Calculated properties

Task: estimate the DFT-PBEsol result for ordered Cd0.2Zn0.8Se [R3m].
Answer: energy of formation -0.6 eV per atom

Q: What does DFT-r2SCAN give for FeIr2Sn3 [Cmmm] (remark: doubtful: it includes the strain energy of another functional's geometry)?
A: The energy of formation is -0.1 eV per atom.

Experiment gives MgSeO4 (phase not stated) a formation enthalpy of -968.51 kJ/mol (298 K).
Q: What does DFT (LDA) give for MgSeO4 [Cmcm] (remark: doubtful: it includes the strain energy of another functional's geometry)?
A: The energy of formation is -1.7 eV per atom.

Q: What does PET-OMat-S (machine-learned potential) give for La5Pb3Cl [P6_3/mcm]?
A: The energy of formation is -1.0 eV per atom.

Q: What does SCAN give for ordered In0.5Ga0.5Te [P4/ncc] (remark: doubtful: it includes the strain energy of another functional's geometry)?
A: The energy of formation is -0.3 eV per atom.

Task: estimate the optB88-vdW result for MoReTe4 [C2/m] (remark: doubtful: it includes the strain energy of another functional's geometry).
Answer: energy of formation 0.0 eV per atom

Q: What does DFT-PBEsol give for Fe2RhCo [Cmmm]?
A: The energy of formation is 0.0 eV per atom.

Task: estimate the PET-OMat-S+D3(BJ) (machine-learned potential) result for InGaAlP3 [Cm].
Answer: energy of formation -0.4 eV per atom